[Ta(NO<sub>2</sub>)(OH)<sub>4</sub>(H<sub>2</sub>O)] in water (distorted octahedral, singlet, ligand bound by 1 O; ligand, in any protonation state: nitrite) was studied in ωB97M-V/SMD//B3LYP-D4 with no outer waters, where its HOMO energy equals -9.825 eV, its LUMO energy (may be a diffuse state) equals 0.567 eV, its continuum solvation energy equals -124.8 kJ/mol and its dipole moment equals 7.81 D.

Within ωB97M-V/SMD//B3LYP-D4 with no outer waters, CeF3(H2O)5⁺ (aq) (dodecahedral geometry, singlet state) is found to have a HOMO energy of -12.138 eV, a LUMO energy (may be a diffuse state) of -1.770 eV, a continuum solvation energy of -421.8 kJ/mol and a dipole moment (about the center of mass) of 11.75 D.